Calculated properties

Calculations on a two-atom system of uncharged Fe and Sb in free space (lowest state found, referenced to the free atoms) with scalar-relativistic MP2 (remark: not checked against measurements; less sure, as one determinant describes the pair poorly) yield a pair potential V(r) at r = 1.2 Å of 64.03 eV and a pair potential V(r) at r = 1.4 Å of 27.25 eV.
With scalar-relativistic Hartree-Fock, we obtain for an isolated pair of neutral Nb and Pd atoms (lowest electronic state found, relative to the separate atoms) (remark: not checked against measurements) a pair potential V(r) at r = 1.3 Å of 46.71 eV, a pair potential V(r) at r = 1.4 Å of 29.27 eV, a pair potential V(r) at r = 1.5 Å of 18.42 eV, a pair potential V(r) at r = 1.6 Å of 11.71 eV, a pair potential V(r) at r = 1.8 Å of 4.938 eV and a pair potential V(r) at r = 2 Å of 1.877 eV.